Task: estimate the an independent-particle absorption spectrum (r2SCAN, shifted to HSE06's gap) result for FrH (francium hydride) in Fm-3m.
Answer: computed height of the onset of absorption above the band gap 0.00 eV, birefringence at 589 nm 0.000 and refractive index at 589 nm 1.86

Q: What does DFT-r2SCAN give for Mg2SbN3 in Imm2?
A: The formation energy is -0.49 eV/atom.